First-principles data

compound & symmetry & system & functional & remark & result \\
\hline
scission of AlClI$_3$* into AlClI$_2$* and I* on γ-TiAl(110) terminated by Al & - & - & harmonic transition-state theory on optB88-vdW//rev-vdW-DF2 & the same calculation in rev-vdW-DF2 missed its lab check on barriers; a bond is so stretched that an adsorbate may be little more than its pieces; only an estimate, as no saddle converged & log10(k$_f$/s⁻¹) at 200 °C 12.1; log10(k$_f$/s⁻¹) at 300 °C 12.2; log10(k$_f$/s⁻¹) at 400 °C 12.2 \\
the gas-phase reaction ZrH4 + H2S → ZrH3(SH) + H2 & - & - & transition-state theory on PBE0-D3(BJ) & not checked against measurements; the reactants first form a complex; the barrier from the reactants' complex may be much higher; at the collision or kT/h limit & log10(k$_{obs}$/s⁻¹) under pseudo-first-order conditions, 100 Pa co-reactant, 200 °C 6.9; log10(k$_{obs}$/s⁻¹) under pseudo-first-order conditions, 100 Pa co-reactant, 300 °C 6.8; log10(k$_{obs}$/s⁻¹) under pseudo-first-order conditions, 100 Pa co-reactant, 400 °C 6.8 \\
NHNH adsorbed on the Ru(10$\bar{1}$1) surface & - & - & r²SCAN+rVV10//rev-vdW-DF2 & the same calculation in rev-vdW-DF2 missed its lab check on binding energies & harmonic Gibbs free energy of adsorption at 10 Pa and 200 °C -2.32 eV; harmonic Gibbs free energy of adsorption at 10 Pa and 300 °C -2.05 eV; harmonic Gibbs free energy of adsorption at 10 Pa and 400 °C -1.79 eV \\
hexagonal VN & P$\bar{6}$m2, no. 187 & Co$_{\mathrm{V}}$ center & r²SCAN & - & q$_{Bader}$(Co) 0.82 e; Co site moment, m(Co) 1.83 μ_B; Ω$_{rel}$ -0.2 Å^3; closest Co-N contact 2.11 Å; closest Co-V contact 2.60 Å \\
interstitial O in amorphous In-Ga-Zn oxide (In:Ga:Zn = 1:1:2) & - & at a site where it rests at charge 0 as a peroxide ion, with O bonded to Ga at 1.89 Å, Ga at 1.97 Å, and O bonded to Zn at 2.10 Å, In at 2.14 Å, Fermi level at the conduction band minimum, against ½O2 & r²SCAN & a learned potential made the glass; not checked against measurements, and a related check on crystals missed; one site in one model; includes a lasting rearrangement of the glass & defect formation energy E^f[X^q] for q = -2 -0.99 eV \\
H-covered Si0.5Ge0.5(001)-2×1, strained to the lattice of Si (−2.0%) & - & reaction PH3(g) + H* → PH2* + H2(g) (exchange with a surface group; the two bonds swap partners) at a surface Si atom, 2.36 nm² cell & HSE06-D3(BJ)//r²SCAN+rVV10 & not checked against measurements; one random arrangement of the alloy & adsorption energy prior to reaction, negative for binding -0.33 eV; reaction energy ΔE, separated reactants → separated products -0.36 eV; reaction energy excluding product desorption (separated reactants to adsorbed products) -0.42 eV; E$_{des}$ of the gaseous product 0.06 eV \\
diamond cubic Si & - & Tl$_{\mathrm{Si}}$ center, charge state -1, free-carrier scattering neglected, defect concentration 1 × 10²⁰ cm⁻³ & HSE06 (partly with r²SCAN force constants) + T-matrix and Boltzmann transport & the same calculation in r2SCAN missed its lab check on dopants that give free carriers & mean inverse phonon lifetime at 1 THz from the defect mass difference alone 1.4 ns⁻¹; mean inverse phonon lifetime at 1.5 THz from the defect mass difference alone 14 ns⁻¹; mean inverse phonon lifetime at 2 THz from the defect mass difference alone 180 ns⁻¹; mean inverse phonon lifetime at 3 THz from the defect mass difference alone 140 ns⁻¹; mean inverse phonon lifetime at 4 THz from the defect mass difference alone 75 ns⁻¹; mean inverse phonon lifetime at 6 THz from the defect mass difference alone 74 ns⁻¹ \\
gas-phase reaction Ga(NEt2)3 → GaH(NEt2)2 + EtN=CHMe & - & - & r²SCAN-D4//PBE0-D3(BJ) & not checked against measurements & ΔH(298 K) of reaction 89.9 kJ/mol \\
gas-phase dissociative electron attachment e⁻ + MoCp2F → MoCpF + Cp⁻ & - & - & ωB97M-V//ωB97X-D3(BJ) & not checked against measurements & reaction threshold energy from thermochemistry at 0 K 1.63 eV \\
hexagonal BN & - & Gd$_{\mathrm{B}}$ center & DD-RSH-CAM & - & lowest stable charge state q -1 e \\
bare CoSi2(111), ending in a Si-Co-Si trilayer versus amorphous HfO2 with 6.7 OH per nm² & - & initial uptake of MoO2Cl2 with no inhibitor, precursor pressure of 10 Pa & transition-state theory on optB88-vdW//r²SCAN+rVV10 (no better than guessing on published processes) & r2SCAN+rVV10 missed its lab check on sticking probabilities; first steps on ideal surfaces, not a film's selectivity; one patch of a glass that a learned potential made; the limits are for a further step that takes 1 s or no time; this approach missed its lab check on selectivity; uptake on CoSi2(111) may be too high & lower-bound log₁₀ uptake-rate ratio, CoSi$_2$(111)/HfO$_2$, at 550 °C -4.4; log10(r_CoSi$_2$(111)/r_HfO$_2$) upper bound (550 °C) 0.1 \\
gas-phase reaction NH2CH2CH2NH2 → CH2CHNH2 + NH3 & - & - & r²SCAN+rVV10//PBE0-D3(BJ) & the same calculation in ωB97M-V missed its lab check on main-group barriers & activation enthalpy ΔH‡ at 298 K, one step 285.5 kJ/mol \\
an isolated pair of neutral Fe and Y atoms & - & lowest electronic state found, relative to the separate atoms & scalar-relativistic ωB97M-V & not checked against measurements & E$_{int}$ at R = 2 Å 0.051 eV \\
cleavage of the Sc–O bond by H$_3$PO$_4$ in water for the Sc(OH)$_2$(H$_2$O)-OSc(OH)$_2$(H$_2$O) cluster model of Sc$_2$O$_3$ & - & pathway with the entering group first bound to the metal, at 1 M etchant with 3 more explicit waters & LC-ωPBE-D3(BJ)/SMD//B3LYP-D4 & this method missed its lab check; the change with temperature is unreliable; the metal has fewer neighbors than in many solids, so may react far more easily than its film; the metal may hold too few waters; ωB97M-V's barriers on metals are below measured ones; forms with a further bridge, which can be much lower, were left out & log10(k$_{Eyring}$/s⁻¹) per bond at 80 °C with 1 mol/L etchant 4.8; log10(k$_{Eyring}$/s⁻¹) per bond at 160 °C with 1 mol/L etchant 6.1 \\
gas-phase reaction Lu(NEtMe)3 → LuH(NEtMe)2 + MeN=CHMe & - & - & r²SCAN-D4//PBE0-D3(BJ) & not checked against measurements & ΔH(298 K) of reaction 184.6 kJ/mol \\
cubic Cu & Fm$\bar{3}$m, no. 225 & unsupported Ø 0.48 nm nanowire with [110] axial orientation, made, 4 atoms per period & PBEsol on rescaled r²SCAN geometries & this method missed its lab check on elements' work functions & Φ 4.52 eV \\